DFT results

DFT (PBEsol) gives Ca5Pt4 [C2/m] (+2.25% biaxial strain in the (001) plane) (remark: doubtful: the k-mesh, or the interpolation on it, may be too coarse) a density of states within about 0.2 eV of the Fermi energy of 0.317 states/eV per atom. DFT (r2SCAN) gives VCr7 [I4/mmm] (at a pressure of 6 GPa) a density of states within about 0.2 eV of the Fermi energy of 0.532 states/eV per atom. r2SCAN+D3(BJ) gives CaPt2ZnSn [P4/nmm] a density of states within about 0.2 eV of the Fermi energy of 0.465 states/eV per atom. hybrid DFT (HSE06) predicts that Ti2SnS3Se3 [P3m1] (-1.5% [1-100] uniaxial strain) has a density of states within about 0.2 eV of the Fermi energy of 0.064 states/eV per atom. hybrid DFT (HSE06) predicts that Pt2In3 [P-3m1] (-1.5% [0001] uniaxial strain) has a density of states within about 0.2 eV of the Fermi energy of 0.197 states/eV per atom. OFR2 predicts that LaAuCuGa2 [P4/nmm] has a density of states within about 0.2 eV of the Fermi energy of 0.568 states/eV per atom. optB88-vdW gives WC-type RuB (uniaxially strained by +1.6% along [11-20], zero transverse strain) a density of states within about 0.2 eV of the Fermi energy of 0.309 states/eV per atom, an average vF of 6.144 10⁵ m/s, an E_strain of 4.021 meV per atom and a uniaxial stress (tension positive) of 7.604 GPa. rev-vdW-DF2 predicts that Hf3SSeTe4 [P3m1] (+0.8% biaxial strain in the (0001) plane) has a density of states within about 0.2 eV of the Fermi energy of 0.230 states/eV per atom, an E_strain of 0.882 meV per atom and an average in-plane normal stress (+ tensile, − compressive) of 0.696 GPa. LAK gives TlPtBiO6 [P312] a density of states within about 0.2 eV of the Fermi energy of 0.129 states/eV per atom. hybrid DFT (HSE06) predicts that Cr2TaHfC4 [P2/m] (remark: not the ground state) has a density of states within about 0.2 eV of the Fermi energy of 0.224 states/eV per atom, a spin polarization near the Fermi level of 60.72 %, a Voigt–Reuss–Hill shear modulus of 192.6 GPa, an isotropic Young's modulus in the Voigt–Reuss–Hill (VRH) scheme of 459.9 GPa, a maximum spin magnetic moment on a single atom of 2.546 μ_B and a VRH Poisson's ratio of 0.194. DFT (PBEsol) gives Mo3Pt3Co2 [Pmm2] (+3% shear deformation between [001] and [100]) a density of states within about 0.2 eV of the Fermi energy of 0.989 states/eV per atom, a spin polarization near the Fermi level of -20.19 %, a maximum spin magnetic moment on a single atom of 1.399 μ_B, an E_strain of 4.416 meV per atom and a stress in shear of 3.376 GPa. hybrid DFT (HSE06) gives PdCu [R-3m] (at a pressure of 9 GPa) a density of states within about 0.2 eV of the Fermi energy of 0.290 states/eV per atom and an average vF of 10.31 10⁵ m/s. hybrid DFT (HSE06) gives MgSc2Ir [P4/mmm] (+1% biaxial strain in the (110) plane, other dimensions held) a density of states within about 0.2 eV of the Fermi energy of 0.335 states/eV per atom and an average vF of 6.848 10⁵ m/s. DFT (PBEsol) gives CaNiSi2 [P63/mmc] (+1% [0001] uniaxial strain) a density of states within about 0.2 eV of the Fermi energy of 0.320 states/eV per atom, an E_strain of 0.510 meV per atom and a uniaxial stress (tension positive) of 0.967 GPa. DFT (r2SCAN) predicts that TaWN2 [P-6m2] (-2.4% biaxial strain parallel to (0001)) has a density of states within about 0.2 eV of the Fermi energy of 0.372 states/eV per atom, an average vF of 6.014 10⁵ m/s, an E_strain of 30.00 meV per atom and an average in-plane normal stress (+ tensile, − compressive) of -20.06 GPa. DFT (PBEsol) gives Co4PdPt3 [Cm] (+0.75% shear deformation between [100] and [010]) a density of states within about 0.2 eV of the Fermi energy of 0.948 states/eV per atom, a spin polarization near the Fermi level of -70.12 %, a maximum spin magnetic moment on a single atom of 1.902 μ_B and a stress in shear of 0.621 GPa.